DFT results

r2SCAN+rVV10 predicts that an isolated HfO₂(111) slab of 5 cation planes built from the cubic P4̄3m phase (at -4.5% biaxial strain, bare, held to its symmetry) (remark: not checked against measurements; keeps its phase only while its symmetry is held) has a surface stress along the cell's 6.84 Å edge (positive if tensile) of 4.82 N/m, a surface stress perpendicular to the cell's 6.84 Å edge (positive if tensile) of 4.80 N/m and a magnitude of the shear surface stress along the cell's 6.84 Å edge of 0.01 N/m.